Computed values

compound; space group; system; method; surface energy per unit area [J m-2]
CaY3; P63/mmc; (10-10) surface, 12.6 Å film; PBEsol; 0.80
V11Fe; Immm; (001) slab, 18.6 Å film; SevenNet-l3i5 (machine-learned potential); 2.42